transition-state theory on rev-vdW-DF2//r2SCAN+rVV10 run on non-crystalline SiO2 with 4.1 surface OH groups per square nanometer, reaction [C4H9O3P]H* + Hf(NEtMe)4 → [C4H9O3P]Hf(NEtMe)3* + HNEtMe (Hf(NEtMe)4 = tetrakis(ethylmethylamido)hafnium) at a full inhibitor layer of butylphosphonic acid (bound by BuPO3H2 + OH* → PC4H10O3* + H2O; 3.4 per nm²), A = 1.45 nm², P = 10 Pa (remark: not checked against measurements; from a constrained structure, not a true saddle; one patch of a glass that a learned potential made; the slab has a lower form; the top may be a constrained point on the way into the layer; with estimated vibrations) finished: Arrhenius activation energy for reaction from the adsorbed state (250 °C) = 1.00 eV, log10(k/s⁻¹) from the adsorbed state at 250 °C = -0.5, log10 of the reactive sticking probability at 250 °C = -13.4
transition-state theory on r2SCAN+rVV10 run on bare Ru(0001), reaction RuCpEt(CO)2 → Ru(C5H5)Et(CO)* + CO* (RuCpEt(CO)2 = dicarbonyl(cyclopentadienyl)(ethyl)ruthenium) at a full inhibitor layer of (dimethylamino)trimethylsilane (bound by SiMe3(NMe2) → SiC5H14N* + ½ H2; 1.9 per nm²), less one molecule per cell,, 1.57 nm² cell, gas at 10 Pa (remark: not checked against measurements; with estimated vibrations) finished: Arrhenius activation energy for reaction from the adsorbed state (250 °C) = 0.53 eV, log10 of the pre-exponential factor for the reaction from the adsorbed state in s⁻¹ at 250 °C = 13.1, log10(k/s⁻¹) from the adsorbed state at 250 °C = 8.0, log10(k_rev/s⁻¹) at 250 °C = 5.9, log10 of forward reaction events per site per second at 250 °C, disregarding the reverse reaction = 4.2
transition-state theory on rev-vdW-DF2//r2SCAN+rVV10 run on bare (110) face of tungsten, reaction Ru(EtCp)2 → C14H17Ru* + H* (by C-H scission; Ru(EtCp)2 = bis(ethylcyclopentadienyl)ruthenium) at a full inhibitor layer of butanal (bound by butanal → C4H7O* + ½ H2; 4.0 per nm²), less one molecule per cell,, A = 1.48 nm², P = 10 Pa (remark: not checked against measurements; with estimated vibrations) finished: Arrhenius activation energy for reaction from the adsorbed state (250 °C) = 0.42 eV, log10(k/s⁻¹) from the adsorbed state at 250 °C = 8.5, log10(k_rev/s⁻¹) at 250 °C = 6.0, log10 of the reactive sticking probability at 250 °C = -2.9
transition-state theory on ωB97M-V//r2SCAN+rVV10 run on amorphous HfO2 with 6.7 OH per nm², reaction Ru(tmm)(CO)3 → Ru(tmm)(CO)2* + CO (Ru(tmm)(CO)3 = tricarbonyl(trimethylenemethane)ruthenium) at a full inhibitor layer of bis(dimethylamino)dimethylsilane (bound by SiMe2(NMe2)2 + H* → SiC4H12N* + C2H7N; 1.7 per nm²), 1.19 nm² cell, gas at 10 Pa (remark: not checked against measurements; one patch of a glass that a learned potential made; with estimated vibrations) finished: Arrhenius activation energy for reaction from the adsorbed state (250 °C) = 1.68 eV, log10(k/s⁻¹) from the adsorbed state at 250 °C = -3.0, log10(k_rev/s⁻¹) at 250 °C = 11.3, Arrhenius activation energy for product desorption into the gas phase at 250 °C = 0.20 eV, log10 of the desorption rate constant of the gaseous product in s⁻¹ at 250 °C = 12.0, log10 of the reactive sticking probability at 250 °C = -15.6
transition-state theory on rev-vdW-DF2//r2SCAN+rVV10 run on amorphous Si3N4 with surface densities of 4.3 NH2 and 4.3 NH per nm², reaction N-H* + TaCl5 → N-TaCl4* + HCl, A = 1.16 nm², P = 10 Pa (remark: this method missed its lab check on sticking probabilities; includes a surface proton's move; its edge-sharing tetrahedra may be unusually reactive; one patch of a glass that a learned potential made; the slab has a lower form) finished: Arrhenius activation energy for reaction from the adsorbed state (250 °C) = 0.83 eV, log10(k/s⁻¹) from the adsorbed state at 250 °C = 4.8
transition-state theory on HSE06-D3(BJ)//r2SCAN+rVV10 run on non-crystalline Al2O3 with 7.2 surface OH groups per square nanometer, reaction [C4H7O2]* + MoCl5 → Cl* + [C4H7O2]MoCl4* at a full inhibitor layer of butanoic acid (bound by nPrCOOH + OH* → C4H7O2* + H2O; 4.5 per nm²), A = 1.11 nm², P = 10 Pa (remark: not checked against measurements; from a constrained structure, not a true saddle; one patch of a glass that a learned potential made; the constraint may raise the top; the slab has a lower form; with estimated vibrations) finished: Arrhenius activation energy for reaction from the adsorbed state (400 °C) = 0.84 eV, log10(k/s⁻¹) from the adsorbed state at 400 °C = 4.0, log10 of forward reaction events per site per second at 400 °C, disregarding the reverse reaction = -5.1
transition-state theory on optB88-vdW//r2SCAN+rVV10 run on bare Cu(111), reaction [C6H4S]H* + RuO4 → [C6H4S]ORuO2(OH)* at a full inhibitor layer of benzenethiol (bound by PhSH → C6H5S* + ½ H2; 5.4 per nm²), 1.48 nm² cell, gas at 10 Pa (remark: not checked against measurements; the adsorbed precursor is ionized, so this holds only at about one per cell; with estimated vibrations) finished: Arrhenius activation energy for reaction from the adsorbed state (250 °C) = 0.89 eV, log10(k/s⁻¹) from the adsorbed state at 250 °C = 3.0